DFT results

| formula | space group | case | theory | remark | result |
|---|---|---|---|---|---|
| monoclinic FeV₂S₆ | C2/m, monoclinic | - | rev-vdW-DF2 | - | density of electronic states g(E) within roughly 0.2 eV on either side of the Fermi level 0.442 states/eV per atom |
| LaCo2PbSi | I4mm | - | WC | - | density of electronic states g(E) within roughly 0.2 eV on either side of the Fermi level 0.760 states/eV per atom |
| tetragonal CaPdAlSi₂ | I4̄m2, tetragonal | +1.2% (100) biaxial strain | MS0 | - | density of electronic states g(E) within roughly 0.2 eV on either side of the Fermi level 0.214 states/eV per atom; strain energy 3.407 meV atom⁻¹; avg. in-plane stress (+ = tension) 2.512 GPa |
| Ga5As2Sb3 | R-3m | on the lattice of In5As2Sb3 | PBEsol | - | density of electronic states g(E) within roughly 0.2 eV on either side of the Fermi level 0.592 states/eV per atom |
| BaSrPtGa | R3m | - | PBEsol | - | density of electronic states g(E) within roughly 0.2 eV on either side of the Fermi level 0.959 states/eV per atom; ⟨v_F⟩ 3.053 10⁵ m/s; Hill shear modulus 7.55 GPa; VRH-averaged elastic modulus E 20.17 GPa; second-order elastic constant C11 53.90 GPa; second-order elastic constant C12 31.33 GPa |
| tetragonal Zr₂TiZn | P4₂/mmc, tetragonal | - | HSE06 | - | density of electronic states g(E) within roughly 0.2 eV on either side of the Fermi level 0.723 states/eV per atom |
| Au2B | P63/mmc | on the lattice of Pt2B | LDA | - | density of electronic states g(E) within roughly 0.2 eV on either side of the Fermi level 0.299 states/eV per atom |
| monoclinic ZnCuAg₄ | C2/m, monoclinic | - | HISS | - | density of electronic states g(E) within roughly 0.2 eV on either side of the Fermi level 0.223 states/eV per atom |
| monoclinic CuPt₇Ge₂ | Cm, monoclinic | - | HSE06 | doubtful | density of electronic states g(E) within roughly 0.2 eV on either side of the Fermi level 0.399 states/eV per atom |
| tetragonal Ti₅MoCo₄ | P4/mmm, tetragonal | +1.5% biaxial strain parallel to (110), zero out-of-plane strain | LDA | - | density of electronic states g(E) within roughly 0.2 eV on either side of the Fermi level 1.083 states/eV per atom |
| BaRu2BGe2 | P4/mmm | - | PBEsol | - | density of electronic states g(E) within roughly 0.2 eV on either side of the Fermi level 0.343 states/eV per atom; Hill shear modulus 71.48 GPa; VRH-averaged elastic modulus E 172.4 GPa; second-order elastic constant C11 309.3 GPa; second-order elastic constant C12 78.18 GPa; second-order elastic constant C13 47.16 GPa |
| BaSr2Mg | P4/mmm | - | LDA | - | density of electronic states g(E) within roughly 0.2 eV on either side of the Fermi level 1.305 states/eV per atom; ⟨v_F⟩ 2.588 10⁵ m/s; directionally averaged bare plasma frequency 2.926 eV; intraband plasma energy for polarisation parallel to the basal plane 3.063 eV; bare c-axis plasma frequency ω_p,c 2.629 eV; direction-averaged ρλ 25.54 10⁻¹⁶ Ω m² |
| tetragonal ScZn₂NiB | P4/mmm, tetragonal | - | LDA | - | density of electronic states g(E) within roughly 0.2 eV on either side of the Fermi level 0.386 states/eV per atom |
| zirconium sulfocarbide MAX phase | - | - | PBEsol | - | density of electronic states g(E) within roughly 0.2 eV on either side of the Fermi level 0.206 states/eV per atom |
| hexagonal Y₃ZnAl₃Si₂ | P6̄2m, hexagonal | - | HSE06 | - | density of electronic states g(E) within roughly 0.2 eV on either side of the Fermi level 0.278 states/eV per atom; Hill shear modulus 59.46 GPa; VRH-averaged elastic modulus E 145.6 GPa; second-order elastic constant C11 150.9 GPa; second-order elastic constant C12 53.72 GPa; second-order elastic constant C13 55.47 GPa |
| cubic SrYAl₄ | F4̄3m, cubic | -0.5% (110) biaxial strain | r²SCAN | - | density of electronic states g(E) within roughly 0.2 eV on either side of the Fermi level 0.540 states/eV per atom; strain energy 0.474 meV atom⁻¹; avg. in-plane stress (+ = tension) -0.749 GPa |
| tetragonal Y₄NiCu₃ | P4/mmm, tetragonal | - | HSE06 | - | density of electronic states g(E) within roughly 0.2 eV on either side of the Fermi level 0.625 states/eV per atom |
| cubic IrPt₃ | Pm3̄m, cubic | - | HSE06 | - | density of electronic states g(E) within roughly 0.2 eV on either side of the Fermi level 0.963 states/eV per atom |
| Nb2WC2 | R3m | - | optB88-vdW | - | density of electronic states g(E) within roughly 0.2 eV on either side of the Fermi level 0.519 states/eV per atom |
| tetragonal SrCaRh₂Ge₂ | P4mm, tetragonal | - | SCAN | - | density of electronic states g(E) within roughly 0.2 eV on either side of the Fermi level 0.571 states/eV per atom |
| trigonal SrScPt₂Ga₂ | P3̄m1, trigonal | - | r²SCAN+rVV10 | - | density of electronic states g(E) within roughly 0.2 eV on either side of the Fermi level 0.543 states/eV per atom |
| tetragonal YScAuAg | P4mm, tetragonal | - | r²SCAN | - | density of electronic states g(E) within roughly 0.2 eV on either side of the Fermi level 0.630 states/eV per atom; ⟨v_F⟩ 5.001 10⁵ m/s; directionally averaged bare plasma frequency 4.682 eV; intraband plasma energy for polarisation parallel to the basal plane 5.120 eV; bare c-axis plasma frequency ω_p,c 3.652 eV; direction-averaged ρλ 12.59 10⁻¹⁶ Ω m² |
| tetragonal TaRu₂Si | P4/mmm, tetragonal | using the WRu₂Si cell parameters | WC | - | density of electronic states g(E) within roughly 0.2 eV on either side of the Fermi level 0.719 states/eV per atom; ⟨v_F⟩ 4.879 10⁵ m/s |
| Ti₂InC MAX phase | - | uniaxially strained by -1.5% along [0001] | HSE06 | - | density of electronic states g(E) within roughly 0.2 eV on either side of the Fermi level 0.221 states/eV per atom; strain energy 2.873 meV atom⁻¹; applied uniaxial stress (σ > 0 for tension) -4.066 GPa |